Computed values

GaAlSb₂ (gallium aluminum antimonide) (space group R3m), (112̄0) surface plane, 6.5 Å thick by PBEsol => work function φ 4.82 eV
Ga₃AlO₆ (gallium aluminum oxide) (space group R3) by r2SCAN+rVV10 => formation energy from the elements -2.44 eV atom⁻¹
TiBiScRuO6 (space group R3) by PBEsol => mean atomic volume 12.0 Å^3/atom
intermetallic TiNbRu₂ (space group P4/mmm) by PBEsol => density of electronic states g(E) within roughly 0.4 eV on either side of the Fermi level 0.826 states/eV per atom